adsorbate-free Mo(110), surface Mo atom (bonded to 10 Mo, and to C of the adsorbate; level with the adsorbate-free surface's top heavy atom) beside intact adsorbed Ta(NMe2)5, coverage 0.89 per nm² by r2SCAN+rVV10 (remark: partly dissociated, with a bond stretched by over 18%; at best metastable, as a reacted form is lower) -> shortest bond length Mo-Mo 2.65 Å, longest bond length Mo-Mo 3.17 Å, bond length Mo-C (to the adsorbate) 2.61 Å